Calculated properties

trigonal HfSSe [P3m1, No. 156], 8 GPa; r²SCAN+D3(BJ); volume: 20.5 Å³ per atom